First-principles data

wurtzite AlSb(112̄0) surface [No. 186], film thickness 13.0 Å by r2SCAN meta-GGA => average nearest-neighbor distance 2.654 Å, distance between the top and bottom atomic planes of the slab 11.36 Å, shortest nearest-neighbor distance 2.623 Å
ZrTaSnSe₅S, two-dimensional (2D) nanosheet by DFT (PBE) => average nearest-neighbor distance 2.621 Å, geometric thickness (center to center of the outermost atoms) 3.269 Å, a-axis length 3.688 Å, lattice constant b 19.96 Å, average distance from S to its 3 nearest neighbors 2.578 Å, average distance from Se to its 3 nearest neighbors 2.701 Å
Pt₄Se₅STe₂, two-dimensional (2D) nanosheet by PBE+D3(BJ) => average nearest-neighbor distance 2.534 Å, geometric thickness (center to center of the outermost atoms) 7.676 Å, a-axis length 3.790 Å, lattice constant b 6.557 Å, average distance from Se to its 3 nearest neighbors 2.551 Å, average distance from S to its 3 nearest neighbors 2.443 Å
Sb₄SeSTe₄ [No. 6], two-dimensional (2D) nanosheet, 1 ML by PBE+D3(BJ) => average nearest-neighbor distance 2.833 Å, geometric thickness (center to center of the outermost atoms) 7.628 Å, a-axis length 4.142 Å, lattice constant b 7.154 Å
RuAl₂(100) surface [No. 139], film thickness 6.3 Å by DFT (PBE) => average nearest-neighbor distance 2.551 Å, distance between the top and bottom atomic planes of the slab 4.687 Å, shortest nearest-neighbor distance 2.501 Å
Si₂CGe(110) surface [No. 26], film thickness 6.0 Å by DFT (PBE) => average nearest-neighbor distance 1.974 Å, distance between the top and bottom atomic planes of the slab 4.835 Å, shortest nearest-neighbor distance 1.782 Å
NiSi, film, in (100) orientation,, thickness ~10 Å, Al replacing the outermost Si atoms by DFT (PBEsol) => average nearest-neighbor distance 2.278 Å, geometric thickness (center to center of the outermost atoms) 9.374 Å, first-neighbor distance from a substitutional site to the film's host atoms 2.334 Å
CdCl2-type NiCl₂, two-dimensional (2D) nanosheet, layer count 3 by rev-vdW-DF2 => average nearest-neighbor distance 2.384 Å, geometric thickness (center to center of the outermost atoms) 14.05 Å, mean interlayer d-spacing 5.712 Å
FeCoSeTe [No. 25], two-dimensional (2D) nanosheet, 1 ML by rev-vdW-DF2 => average nearest-neighbor distance 2.333 Å, geometric thickness (center to center of the outermost atoms) 2.963 Å, a-axis length 3.711 Å, lattice constant b 3.720 Å
theta-Al₂O₃(110) surface [No. 12], film thickness 8.6 Å by DFT (PBE) => average nearest-neighbor distance 1.771 Å, distance between the top and bottom atomic planes of the slab 7.900 Å, shortest nearest-neighbor distance 1.730 Å
hcp Zn(0001) surface, film thickness 7.2 Å by DFT (PBEsol) => average nearest-neighbor distance 2.612 Å, distance between the top and bottom atomic planes of the slab 4.715 Å, shortest nearest-neighbor distance 2.612 Å
In₂Sn, film, in (001) orientation,, approximately 7 Å in thickness, {110}-oriented in the parent tetragonal frame, magnesium in place of the outermost indium by DFT (PBEsol) => average nearest-neighbor distance 3.075 Å, geometric thickness (center to center of the outermost atoms) 4.343 Å, first-neighbor distance from a substitutional site to the film's host atoms 3.075 Å